First-principles data

SevenNet-0 (machine-learned potential) predicts that MnO (P63mc) (on the lattice of CdO) has a lowest optical phonon at the zone centre (negative if imaginary) of 96.01 cm⁻¹.
PET-OMat-S (machine-learned potential) gives MgPb$_{2}$SnS$_{4}$ (P2/m) (+1.2% uniaxial strain along [100]) a lowest optical phonon at the zone centre (negative if imaginary) of 32.34 cm⁻¹.